crystal	case	functional	remark	m*_e,opt [m_e]	ħω_p [eV]
4H-SiC (P63mc) with Sb on 2.78% of the C sites (1.3×10²¹ cm⁻³)	periodic array of neutral dopants, site beside 4 Si (hexagonal), at the undoped r2SCAN lattice, site symmetry 3m, no spin-orbit coupling	r2SCAN	the same calculation in HSE06 missed its lab check; another form is close in energy, and other methods may prefer it	0.456	2.02
GaAs:S (F-43m, N_S = 3.4×10²⁰ cm⁻³, 1.56% of As sites)	periodic array of neutral dopants, at the undoped r2SCAN lattice, no spin-orbit coupling	TASK on r2SCAN geometries	the same calculation in HSE06 missed its lab check; the sampled k-points may miss some valleys	0.190	1.58
SnO₂ (tetragonal, P42/mnm) with 6.25% Ta occupancy of the Sn site (1.7×10²¹ cm⁻³)	periodic array of neutral dopants, at the undoped r2SCAN lattice, no spin-orbit coupling	r2SCAN	the same calculation in HSE06 missed its lab check; the mass is rough, as the band is strongly mixed	0.643	1.92
GaAs (F-43m) with 6.25% of the As atoms replaced by S (1.4×10²¹ cm⁻³)	periodic array of neutral dopants, at the undoped r2SCAN lattice, no spin-orbit coupling	LAK on r2SCAN geometries	the same calculation in HSE06 missed its lab check; the sampled k-points may miss some valleys	0.263	2.68
heavily nitrogen-doped 3C-SiC (F-43m, doping concentration 3.0×10²¹ cm⁻³, 6.25% C-site substitution)	periodic array of neutral dopants, at the undoped r2SCAN lattice, no spin-orbit coupling	r2SCAN	the same calculation in HSE06 missed its lab check	0.411	3.18
3C-SiC (F-43m) with Sb on 3.12% of the C sites (1.5×10²¹ cm⁻³)	periodic array of neutral dopants, at the undoped r2SCAN lattice, no spin-orbit coupling	LAK on r2SCAN geometries	the same calculation in HSE06 missed its lab check	0.370	2.37
ZnO (space group P63mc) doped with 2.6×10²¹ cm⁻³ Br (6.25% of the O sublattice)	periodic array of neutral dopants, at the undoped r2SCAN lattice, no spin-orbit coupling	r2SCAN	the same calculation in HSE06 missed its lab check	0.591	2.48
As-substituted 4H-SiC (P63mc, 6.25% of Si atoms replaced, dopant density 3.0×10²¹ cm⁻³)	periodic array of neutral dopants, site beside 4 C (quasi-cubic), at the undoped r2SCAN lattice, site symmetry 3m, no spin-orbit coupling	r2SCAN	the same calculation in HSE06 missed its lab check; another form is close in energy, and other methods may prefer it	0.522	2.83
Te-doped 3C-SiC (F-43m, 7.6×10²⁰ cm⁻³, 1.56% of C sites substituted)	periodic array of neutral dopants, at the undoped r2SCAN lattice, no spin-orbit coupling	r2SCAN	the same calculation in HSE06 missed its lab check	0.373	2.36
4H-SiC:As (P63mc, 0.781% of C sites, [As] = 3.8×10²⁰ cm⁻³)	periodic array of neutral dopants, site beside 4 Si (hexagonal), at the undoped r2SCAN lattice, site symmetry 3m, no spin-orbit coupling	TASK on r2SCAN geometries	the same calculation in HSE06 missed its lab check; another form is close in energy, and other methods may prefer it; the mass is rough, as the band is strongly mixed	0.415	1.12
InAs:Si (F-43m, N_Si = 5.6×10²⁰ cm⁻³, 3.12% of In sites)	periodic array of neutral dopants, at the undoped r2SCAN+rVV10 lattice, no spin-orbit coupling	HSE06 on r2SCAN geometries	this method missed its lab check; the sampled k-points may miss some valleys	0.236	1.80
SnO₂ (tetragonal, P42/mnm) with 6.25% W occupancy of the Sn site (1.7×10²¹ cm⁻³)	periodic array of neutral dopants, at the undoped r2SCAN lattice, no spin-orbit coupling	r2SCAN	the same calculation in HSE06 missed its lab check; the mass is rough, as the band is strongly mixed; dopant states pin the Fermi level, so the carrier count is an estimate	0.418	1.74
InGaZnO4 (R3m) with Sc on 25% of the Zn sites (3.1×10²¹ cm⁻³)	crystal with Ga and Zn in separate layers, periodic array of neutral dopants, at the undoped r2SCAN lattice, no spin-orbit coupling	HSE06 on r2SCAN geometries	this method missed its lab check	0.613	2.63
GaN (space group P63mc) doped with 2.7×10²¹ cm⁻³ Sn (6.25% of the Ga sublattice)	periodic array of neutral dopants, at the undoped r2SCAN lattice, no spin-orbit coupling	r2SCAN	the same calculation in HSE06 missed its lab check	0.727	2.28
InP:Sn (F-43m, N_Sn = 3.1×10²⁰ cm⁻³, 1.56% of In sites)	periodic array of neutral dopants, at the undoped r2SCAN+rVV10 lattice, no spin-orbit coupling	r2SCAN	the same calculation in HSE06 missed its lab check; the band is ill-defined at some k-points; the sampled k-points may miss some valleys	0.249	1.30
La-doped InGaZnO₄ (R3m, 25% of Zn sites substituted, 3.1×10²¹ cm⁻³)	crystal with Ga and Zn in separate layers, periodic array of neutral dopants, at the undoped r2SCAN lattice, no spin-orbit coupling	TASK on r2SCAN geometries	the same calculation in HSE06 missed its lab check	0.668	2.52